When a 2D sheet of 2H-WTe2 (2L) is calculated with GGA-PBE, the ionization energy is 4.62 eV. When the (110) facet of zinc-blende CdO (thickness t = 10.8 Å) is calculated with HSE06, the ionization energy is 6.62 eV. We ran HSE06 on a (110) film of CuCl (about 9 Å thick, with I for the outermost Cl) and found that its ionization energy is 5.43 eV. When the (100) surface of K5Ba2Sb3 in I4/mmm (11.6 Å film) is calculated with LDA, the ionization energy is 2.01 eV. When the (100) facet of InGaS2 in Pmn2_1 (thickness t = 5.7 Å) is calculated with GGA-PBEsol, the ionization energy is 5.72 eV. We ran HSE06 on the (11-20) facet of MgHgSeTe in R3m (thickness t = 11.1 Å) and found that its ionization energy is 5.83 eV. We ran r2SCAN+D3(BJ) on a sheet of HfSSe in P2/m (3 layers) and found that its ionization energy is 6.11 eV. We ran HSE06@PBE on a sheet of WMoS2Se2 in Cm (2 layers) (remark: doubtful) and found that its ionization energy is 5.25 eV. We ran HSE06 on the (11-20) surface of wurtzite AlP in P63mc (5.8 Å film) and found that its ionization energy is 6.27 eV. We ran r²SCAN on the (11-20) facet of Sn2Si3C4Ge in P3m1 (thickness t = 3.4 Å) and found that its ionization energy is 4.87 eV. Experiment gives AlN (P63mc) an ionisation energy of 9.5 eV (air-exposed epitaxial film, unchanged after sputter and anneal, synchrotron ARUPS). When the (001) facet of AlN in Fm-3m (thickness t = 10.1 Å) is calculated with r²SCAN, the ionization energy is 4.93 eV. When the (001) facet of Ba2TiO4 in I4/mmm (thickness t = 20.2 Å) is calculated with GGA-PBE, the ionization energy is 3.22 eV. We ran PBE+U+D3 on the (11-20) surface of LaCuOS in P-6m2 (4.0 Å film) and found that its ionization energy is 4.01 eV. We ran LAK on the (110) facet of NbP in I4_1md (thickness t = 8.2 Å) and found that its ionization energy is 3.94 eV. When the (010) facet of Ga2AlN3 in Imm2 (thickness t = 4.8 Å) is calculated with GGA-PBE, the ionization energy is 5.35 eV. We ran GGA-PBEsol on the (11-20) facet of Al2NP in R3m (thickness t = 5.2 Å) and found that its ionization energy is 5.23 eV.